formula & case & method & minimum Zn-Rh distance [angstrom] & Zn solute Bader net charge [e] & solute-induced expansion normal to the boundary (relative to the clean boundary) [angstrom] \\
\hline
Zn solute at the fcc Rh Σ3 (112)[1$\bar{1}$0] STGB & sitting substitutionally on Rh positions, solute excess counted as 1.41 solute atoms per nm² & DFT-r2SCAN & 2.58 & 0.47 & -0.01 \\